Computed values

| formula | space group | system | functional | remark | result |
|---|---|---|---|---|---|
| alpha-Al2O3 | R-3c | N on O's site next to Zn on Al's site | r2SCAN | - | metastable transition level above valence band (+2/+1) 0.71 eV; metastable transition level above valence band (+1/0) 0.45 eV |
| beta-Si3N4 | P63/m | Al on Si's site next to interstitial O | r2SCAN | - | metastable transition level above valence band (-1/-2) 2.51 eV |
| monoclinic IGZO | P2/m, no. 10 | complex formed by an aluminum atom occupying a gallium lattice site and a gallium vacancy, chemically ordered alloy | r2SCAN | the host may rearrange around Al_Ga–v_Ga(0); Al_Ga–v_Ga can rearrange into a lower defect | metastable transition level above valence band (0/-1) 0.33 eV |
| wurtzite ZnO | P63mc | Cl on O's site next to Sn on Zn's site | HSE06 | - | metastable transition level above valence band (+3/+2) 2.14 eV; metastable transition level below conduction band (+3/+2) 0.39 eV; metastable transition level above valence band (+2/+1) 1.90 eV; metastable transition level below conduction band (+2/+1) 0.63 eV |
| wurtzite gallium(III) nitride | P6₃mc, no. 186 | complex formed by an arsenic atom occupying a nitrogen lattice site and an interstitial beryllium atom | r2SCAN | the host may rearrange around As_N–Be_i(0) | metastable transition level above valence band (+1/0) 2.22 eV |
| monoclinic hafnium dioxide | - | complex formed by a calcium atom occupying a hafnium lattice site and an indium atom occupying a hafnium lattice site | HSE06 | - | metastable transition level above valence band (-2/-3) 1.23 eV; metastable transition level below conduction band (-2/-3) 4.46 eV |
| cubic zinc(II) selenide | - | complex formed by a chlorine atom occupying a selenium lattice site and an interstitial hydrogen atom | r2SCAN | - | metastable transition level above valence band (+1/0) -0.09 eV |
| A-type lanthanum(III) oxide | - | complex formed by a germanium atom occupying a lanthanum lattice site and an oxygen vacancy | r2SCAN | - | metastable transition level above valence band (+3/+2) 2.95 eV; metastable transition level above valence band (+2/+1) 1.21 eV; metastable transition level above valence band (+1/0) 3.54 eV; metastable transition level above valence band (0/-1) 3.20 eV; metastable transition level above valence band (-1/-2) 3.69 eV; metastable transition level above valence band (-2/-3) 3.44 eV |
| tetragonal SrTiO3 | I4/mcm | Sr vacancy | HSE06 | sensitive to the host's soft mode; the perfect host can distort, which the reference lacks | metastable transition level above valence band (-1/-2) 0.30 eV; metastable transition level below conduction band (-1/-2) 3.08 eV |
| hafnon (hafnium orthosilicate) | - | complex formed by an aluminum atom occupying a silicon lattice site and a phosphorus atom occupying a silicon lattice site | HSE06 | - | metastable transition level above valence band (0/-1) 6.92 eV; metastable transition level below conduction band (0/-1) 0.32 eV |
| wurtzite BeO | P63mc | F on O's site | r2SCAN | some electrons of F_O(-3) may be the host's own | metastable transition level above valence band (-2/-3) 7.77 eV |
| sinoite (disilicon dinitride oxide) | - | fluorine atom occupying an oxygen lattice site | r2SCAN | - | metastable transition level above valence band (+1/0) 3.77 eV; metastable transition level above valence band (0/-1) 2.57 eV |
| monoclinic zirconium oxide | P2₁/c, no. 14 | complex formed by an interstitial fluorine atom and an interstitial fluorine atom | r2SCAN | the host may rearrange around F_i–F_i(0) | metastable transition level above valence band (0/-1) 2.00 eV |
| zinc blende gallium(III) arsenide | F4̄3m, no. 216 | complex formed by a copper atom occupying a gallium lattice site and a gallium-on-arsenic antisite defect | HSE06 | Cu_Ga–Ga_As can rearrange into a lower defect | metastable transition level above valence band (+1/0) 0.20 eV; metastable transition level below conduction band (+1/0) 1.15 eV |
| cubic Y2O3 | Ia-3 | Si on Y's site | HSE06 | - | metastable transition level above valence band (+1/0) 4.95 eV; metastable transition level below conduction band (+1/0) 0.71 eV; metastable transition level above valence band (0/-1) 4.36 eV; metastable transition level below conduction band (0/-1) 1.30 eV |
| beta-Ga2O3 | C2/m | S on O's site next to Zr on Ga's site | r2SCAN | S_O–Zr_Ga(+5) may not be converged; the host may rearrange around S_O–Zr_Ga(+5) | metastable transition level above valence band (+5/+4) 0.39 eV |
| ZrSiO4 | I41/amd | Al on Si's site next to La on Zr's site | HSE06 | - | metastable transition level above valence band (0/-1) 0.57 eV; metastable transition level below conduction band (0/-1) 5.88 eV |
| rutile GeO2 | P42/mnm | vacancy of O next to a vacancy of O | HSE06 | - | metastable transition level above valence band (+3/+2) 0.64 eV; metastable transition level below conduction band (+3/+2) 3.09 eV |
| anatase titania | - | complex formed by a nitrogen atom occupying an oxygen lattice site and an oxygen vacancy | r2SCAN | N_O–v_O(+1) is lower with its parts further apart; a level of N_O–v_O may be missing | metastable transition level above valence band (+2/+1) 1.02 eV |
| wurtzite aluminum nitride | P6₃mc, no. 186 | complex formed by a carbon atom occupying a nitrogen lattice site and a hafnium atom occupying an aluminum lattice site | HSE06 | - | metastable transition level above valence band (+3/+2) 0.23 eV; metastable transition level below conduction band (+3/+2) 5.37 eV |
| diamond cubic silicon | - | complex formed by a substitutional arsenic atom and an interstitial nitrogen atom | r2SCAN | - | metastable transition level above valence band (+2/+1) -0.05 eV; metastable transition level above valence band (+1/0) -0.10 eV |
| monoclinic ordered Hf₀.₅Zr₀.₅O₂ | Pc, no. 7 | complex formed by an aluminum atom occupying a hafnium lattice site and a tantalum atom occupying a hafnium lattice site, chemically ordered alloy | r2SCAN | some electrons of Al_Hf–Ta_Hf(-4) may be the host's own; Al_Hf–Ta_Hf(-4) may not be converged | metastable transition level above valence band (-3/-4) 4.34 eV |
| sphalerite zinc telluride | - | complex formed by a nitrogen atom occupying a tellurium lattice site and a tellurium vacancy | r2SCAN | the host may rearrange around N_Te–v_Te(-1); N_Te–v_Te can rearrange into a lower defect | metastable transition level above valence band (0/-1) 0.51 eV |
| 4H-silicon carbide | - | interstitial hydrogen atom | r2SCAN | - | metastable transition level above valence band (+1/0) 1.88 eV; metastable transition level above valence band (0/-1) 0.81 eV |
| gallium antimonide-I | - | complex formed by a zinc atom occupying a gallium lattice site and a gallium vacancy | HSE06 | - | metastable transition level above valence band (-1/-2) 0.22 eV; metastable transition level below conduction band (-1/-2) 0.54 eV |
| rutile SnO2 | P42/mnm | N on O's site next to interstitial H | HSE06 | N_O–H_i(+5) may not be converged; the host may rearrange around N_O–H_i(+5) | metastable transition level above valence band (+5/+4) 0.76 eV; metastable transition level below conduction band (+5/+4) 2.08 eV |